Computed values

gas-phase dissociative electron attachment e⁻ + Hf(NEtMe)4 → Hf(NEtMe)3⁻ + NEtMe / PBE0-D3(BJ)//ωB97X-D3(BJ) (remark: not checked against measurements) / thermodynamic threshold energy at 0 K 3.90 eV